Simulation summary

## Ce-doped orthorhombic Pbcn HfO2 with 6.25% of cation sites doped, lattice-matched to the polar phase's (001) plane under -3% biaxial strain, own minimum-energy orientation, cation disorder from a single Hf30Ce2O64 SQS
r2SCAN+rVV10 results
ECN(Ce): 5.7
average length of bonds to Ce: 2.216 Å
ECN(Hf): 5.8
average length of bonds to Hf: 2.069 Å
ECN(O): 2.9
average length of bonds to O: 2.075 Å

## rutile TiO2 with 2 Ce for Ti in 8 formula units, one quasi-random cell, stress-free, space group P1
r2SCAN+rVV10 results
remark: not checked against measurements; the rutile cell is partly reconstructed
effective co-ordination number of cerium: 5.6
maximum deviation of cerium from its ideal crystallographic position: 0.53 Å
maximum deviation of oxygen from its ideal crystallographic position: 0.46 Å

## P42/nmc-phase ZrO2 with 6.25% Ce on the cation sublattice, dopants filling neighbouring cation planes one by one, the planes normal to the c axis of the polar phase, Zr30Ce2O64 cell at its equilibrium lattice parameters
r2SCAN+rVV10 results
ECN(Ce): 7.7
average length of bonds to Ce: 2.296 Å
ECN(Zr): 6.7
average length of bonds to Zr: 2.157 Å
ECN(O): 3.4
average length of bonds to O: 2.166 Å

## oxygen-deficient antipolar Pbca Hf0.5Zr0.5O2 with cation fractions of 6.25% Y and 3.12% Ce compensated by vacancies at 1.56% of the oxygen positions, σ = 0, single SQS configuration, Zr15Hf14Y2CeO63
r2SCAN+rVV10 results
ECN(Ce): 6.5
average length of bonds to Ce: 2.277 Å
ECN(O): 3.4
average length of bonds to O: 2.147 Å

## Ce-doped t-Hf0.5Zr0.5O2 (P42/nmc, 25% Ce on cation sites), σ = 0, single SQS configuration, Hf12Zr12Ce8O64
r2SCAN+rVV10 results
ECN(Ce): 7.6
average length of bonds to Ce: 2.309 Å
ECN(Hf): 6.5
average length of bonds to Hf: 2.142 Å
ECN(Zr): 6.5
average length of bonds to Zr: 2.155 Å

## tetragonal (P42/nmc) Hf0.5Zr0.5O2 with La on 6.25% of the cation sites, Ce on 3.12% of the cation sites and compensating vacancies on 1.56% of the O sites, stress-free, one quasi-random Zr15Hf14La2CeO63 cell
r2SCAN+rVV10 results
ECN(Ce): 6.9
average length of bonds to Ce: 2.298 Å
ECN(O): 3.4
average length of bonds to O: 2.163 Å

## monoclinic (P21/c) Hf0.25Zr0.75O2 with Ce on 6.25% of the cation sites, stress-free, one quasi-random Zr23Hf7Ce2O64 cell
r2SCAN+rVV10 results
ECN(Ce): 6.7
average length of bonds to Ce: 2.251 Å
ECN(Zr): 6.7
average length of bonds to Zr: 2.145 Å
ECN(Hf): 6.7
average length of bonds to Hf: 2.132 Å

## rutile TiO2 with 3 Ce for Ti in 8 formula units, one quasi-random cell, stress-free, space group C2
r2SCAN+rVV10 results
remark: not checked against measurements
effective co-ordination number of cerium: 5.9
maximum deviation of cerium from its ideal crystallographic position: 0.30 Å
maximum deviation of oxygen from its ideal crystallographic position: 0.40 Å